First-principles data

With r²SCAN, we obtain for a (010)-oriented surface of rhodium sesquioxide(II) (top layer O, then 2 O, from the bulk band edges) an electron affinity of 5.15 eV.

Calculations on a (110)-oriented surface of Ag₂In₂STe₃ (space group C2) (top layer S, then In, from the bulk band edges) with HSE06 yield an electron affinity of 4.75 eV.